PBEsol predicts that Mg substituting for In in antiperovskite Ti3InC (Pm-3m) (25% Mg) has a density of states N(E) averaged over approximately E$_F$ ± 0.4 eV of 0.668 states/eV per atom.
r2SCAN+SOC gives orthorhombic NiPtTi$_2$Si$_2$ (Pmn2$_1$) a density of states N(E) averaged over approximately E$_F$ ± 0.4 eV of 0.429 states/eV per atom.
PBE gives cubic Lu$_4$SeS$_3$ (Pm-3m) a density of states N(E) averaged over approximately E$_F$ ± 0.4 eV of 0.413 states/eV per atom, a shear modulus (VRH average) of 35.98 GPa, an E$_{Hill}$ of 96.08 GPa, a highest Γ-point phonon frequency of the simulation cell of 263.5 cm-1 and a ΔE$_{mix}$ vs. Fm-3m LuS and Fm-3m LuSe of 22.09 meV atom⁻¹.
PBE predicts that a S substitutional on C (SC) in rhombohedral Zr$_3$CN (R3c) (25% S) has a density of states N(E) averaged over approximately E$_F$ ± 0.4 eV of 0.530 states/eV per atom.